Computed values

CaMnOSe [Cmc21] | r2SCAN and HSE06 | longitudinal e$_{max}$: 0.33 C/m² | maximum longitudinal piezoelectric strain coefficient: 6.5 pC/N | highest piezoelectric d constant for shear deformation: 14.5 pC/N | hydrostatic charge coefficient d$_{h}$ (absolute value): 1.5 pC/N | largest longitudinal piezoelectric voltage constant: 71.8 mV m/N | maximum k_t²: 1.3 %
tetragonal platinum(II) sulfate (PtSO$_{4}$) [P4$_{2}$/m], mobile electrons | HSE06 + spin-orbit coupling (remark: The electrons are so heavy that they may hop rather than move in bands, which the calculation assumes) | Seebeck coefficient α for a doping density of 1e+18/cm³ at 900 K: -848 μV/K | Seebeck coefficient α for a doping density of 1e+19/cm³ at 900 K: -650 μV/K | Seebeck coefficient α for a doping density of 1e+20/cm³ at 900 K: -451 μV/K | Seebeck coefficient α for a doping density of 1e+21/cm³ at 900 K: -252 μV/K